Calculated properties

compound, space group, functional, result
Rb₂NaRhH₆, "P3̄m1, no. 164", r2SCAN, 1D u_rms(Rb) at 298 K 0.166 Å; 1D u_rms(Na) at 298 K 0.166 Å; 1D u_rms(Rh) at 298 K 0.125 Å; 1D u_rms(H) at 298 K 0.194 Å
MnAsS₄, "C2/m, no. 12", r2SCAN+rVV10, 1D u_rms(Mn) at 298 K 0.081 Å; 1D u_rms(As) at 298 K 0.091 Å; 1D u_rms(S) at 298 K 0.090 Å